1. NiAs-type BaO (space group No. 194): r2SCAN+rVV10 density 6.30 g/cc, E_coh per atom 5.36 eV/atom; vs measured: BaO (Fm-3m): cohesive energy 235 kcal/mol (atomization energy per formula unit); BaO (halite, Fm-3m): density 6.09 g/cm³ (calculated from molar volume)
2. AsFSrZn (space group No. 166): r2SCAN+rVV10 density 5.17 g/cc, signed distance to the hull of all other phases (positive above) 51 meV per atom, E_coh per atom 3.97 eV/atom